At the PBEsol level, NbLi$_{3}$S$_{2}$Se$_{2}$ (Cc, #9) (remark: doubtful: a label or description may not fit the structure that was computed) shows an energy relative to the Cmm2 order of 0.723 meV/atom.